DFT results

(100)-oriented Y2MoCrSi2C surface (space group Cm), Si-terminated, with Cr beneath and, on the other side, Y-terminated, with C beneath by r2SCAN => surface energy γ̄ (mean of top and bottom surfaces) 1.98 J m⁻², mean tensile surface stress averaged over in-plane directions 0.5 N/m